| Crystal | Symmetry | Case | Theory | Remark | Mean electron effective mass [electron masses] |
|---|---|---|---|---|---|
| SiSeO | P3₁, #144 | - | HSE06 | - | 0.45 |
| FeSbTe | P2₁/c, #14 | +2.25% strain along the [100] axis, no transverse cell relaxation | PBEsol | doubtful | 1.74 |
| C20H16Br2 | P-1 | at 3 GPa | vdW-DF2 | - | 1.42 |
| K2PtF6 | P-3m1 | - | PBEsol | doubtful | 3.03 |